Calculated properties

At the HSE06 ΔSCF on r2SCAN+rVV10 geometries level, a surface Zn atom (bonded to 3 O, and to Cl of the adsorbate; 3.3 Å below the adsorbate-free surface's top heavy atom) beside reacted GaCl3 (split into Cl2Ga (on O) and Cl (on Zn)) on non-crystalline InGaZnO4 carrying 6.9 OH per nm² of surface (adsorbed at an areal density of 0.86/nm²) (remark: its lab check passed, but had no case like this; one small patch, and a learned potential made the glass; the surface is metastable, as it has a lower form; other products may be lower) shows a core-level Zn 2p3/2 binding-energy shift (relative to the substrate's own line) of 0.27 eV.